Calculations on NiPdSi (space group F-43m) with PBE yield a lowest optical-branch frequency at the BZ center (negative for an imaginary mode) of 195.5 1/cm.
Calculations on In2O3 (space group C2/m) with PBE yield a lowest optical-branch frequency at the BZ center (negative for an imaginary mode) of 60.80 1/cm.
With PBE+D3(BJ), we obtain for SSeSn (space group P63mc) a lowest optical-branch frequency at the BZ center (negative for an imaginary mode) of -65.68 1/cm.
Calculations on GdLaO3 (space group P3m1) with MACE-MPA-0 (machine-learned potential) yield a lowest optical-branch frequency at the BZ center (negative for an imaginary mode) of 90.14 1/cm.
With PBE, we obtain for GaLi2Rh (space group F-43m) a lowest optical-branch frequency at the BZ center (negative for an imaginary mode) of 168.7 1/cm.
With PBE+D3, we obtain for rutile SnO2 (space group P42/mnm) (+1% biaxial strain in the (001) plane) a lowest optical-branch frequency at the BZ center (negative for an imaginary mode) of 93.22 1/cm.
Calculations on GeO4Si (space group P-421m) (+1% uniaxial strain along [001]) with PBEsol yield a lowest optical-branch frequency at the BZ center (negative for an imaginary mode) of 188.7 1/cm, a mean high-frequency relative permittivity of 3.925, a long-wavelength index of refraction (isotropic average) of 1.981 and a linear birefringence (e-ray index minus o-ray index) of 0.076.
With PBE, we obtain for Ag3Hg (space group Pm-3m) a lowest optical-branch frequency at the BZ center (negative for an imaginary mode) of 75.40 1/cm.